Crystal; Space group; Method; Hole mass 5° off the ab-plane normal [m_e]; Hole band mass in a direction inclined at 5° to [100] [m_e]; Hole effective mass along the b axis [m_e]
SmTaO4; C2/c; r2SCAN; 1.1; 3.0; 6.0